Y5SeS5 in C2/m, no. 12 by r2SCAN => plasma frequency 4.22 eV, rms Fermi velocity 7.29 ×10⁵ m/s, resistivity times mean free path 20.9 ×10⁻¹⁶ Ω m², lowest plasma frequency 3.32 eV, highest plasma frequency 4.80 eV, resistivity times mean free path along best axis 17.1 ×10⁻¹⁶ Ω m²
CsLi2Br3 in Pbcn, no. 60 by HSE06 => calculated least direct gap 5.76 eV, calculated band gap with spin-orbit coupling 5.63 eV, calculated least direct gap with spin-orbit coupling 5.63 eV